Within r²SCAN+rVV10 with HSE06 band edges, a vacancy on the Se sublattice in SSe₂ (C2) (remark: From another starting structure this defect rearranged the whole cell, so a lower form exists, its energies are upper limits, and its levels may be wrong) is found to have an emission width at 300 K (electron capture at charge 0) of 0.26 eV.